DFT results

When Mo₄Al (I4/m) is calculated with r2SCAN (remark: metallic, and in good metals electrons carry most of the heat), the electronic thermal conductivity by Wiedemann Franz at 300 K is 25 W/(m K), the bulk over shear modulus is 2.04, the longitudinal sound speed is 6.60 km/s, the transverse sound speed is 3.59 km/s, the mean sound speed is 4.01 km/s, the Debye temperature is 479 K and the minimum lattice thermal conductivity is 1.2 W/(m K).
We ran r²SCAN+rVV10 on ZnSb₂ (P2₁/c) and found that its hole mass (along c) is 0.10 m_e, its hole mass (normal to the bc plane) is 0.48 m_e and its hole mass (along b) is 3.5 m_e.